Calculated properties

r2SCAN+rVV10 run on Ru(EtCp)2 adsorbed on bare monoclinic HfO2(-111), molecular adsorbate, areal density 0.76 nm⁻² finished: length of the shortest adsorbate-to-surface C-Hf bond = 2.91 angstrom, largest change in Ru-C bond length on adsorption = 0.033 angstrom, largest change in C-C bond length on adsorption = 0.020 angstrom, largest change in C-H bond length on adsorption = 0.011 angstrom
rev-vdW-DF2 run on CH2NH2 adsorbed on Si-terminated HfSi(210) (axes b < c < a) finished: d(C_ads–Hf_surf), shortest = 2.51 angstrom, d(N_ads–Hf_surf), shortest = 2.26 angstrom, r_max(C–H), adsorbate-internal bonds = 1.10 angstrom, intra-adsorbate C–N bond length = 1.48 angstrom, intra-adsorbate N–H bond length = 1.02 angstrom